r2SCAN+rVV10 run on orthorhombic SiTe3 (Pnma) finished: nearest neighbours (Si–Te) = 2.52 Å
r²SCAN run on rhombohedral F6RbSe (R-3m) finished: nearest neighbours (Se–F) = 1.83 Å, nearest neighbours (Rb–F) = 2.97 Å
r²SCAN run on orthorhombic Mn6Ti5V (Immm) finished: nearest neighbours (V–Mn) = 2.57 Å, nearest neighbours (Ti–Mn) = 2.59 Å
r²SCAN run on ZnPdP2O7 (Imma) finished: nearest neighbours (P–O) = 1.48 Å, nearest neighbours (Zn–O) = 1.93 Å, nearest neighbours (Pd–O) = 2.04 Å
r²SCAN run on orthorhombic AgNpS5Sr2 (Cmc2_1) finished: nearest neighbours (Ag–S) = 2.45 Å, nearest neighbours (Np–S) = 2.51 Å, nearest neighbours (Sr–S) = 2.93 Å
r²SCAN run on trigonal As2K2O6Zr (P-3m1) finished: nearest neighbours (As–O) = 1.76 Å, nearest neighbours (Zr–O) = 2.09 Å, nearest neighbours (K–O) = 2.86 Å
r²SCAN run on orthorhombic CoGeNb (Pnma) finished: nearest neighbours (Co–Ge) = 2.34 Å, nearest neighbours (Nb–Ge) = 2.66 Å
r²SCAN run on rhombohedral GaMg2O6V (R3) finished: nearest neighbours (V–O) = 1.75 Å, nearest neighbours (Ga–O) = 1.84 Å, nearest neighbours (Mg–O) = 2.00 Å
r²SCAN run on orthorhombic CoNbPdRh (Pmmm) finished: nearest neighbours (Co–Pd) = 2.68 Å, nearest neighbours (Nb–Rh) = 2.68 Å
r²SCAN run on cubic RhSnTcTi (F-43m) finished: nearest neighbours (Tc–Sn) = 2.72 Å, nearest neighbours (Ti–Rh) = 2.72 Å, nearest neighbours (Ti–Tc) = 2.72 Å
r²SCAN run on orthorhombic BaRh5Sb2 (Immm) finished: nearest neighbours (Rh–Sb) = 2.52 Å, nearest neighbours (Ba–Rh) = 3.38 Å
r²SCAN run on cubic NiRh2Si (Fm-3m) finished: nearest neighbours (Rh–Ni) = 2.53 Å, nearest neighbours (Rh–Si) = 2.53 Å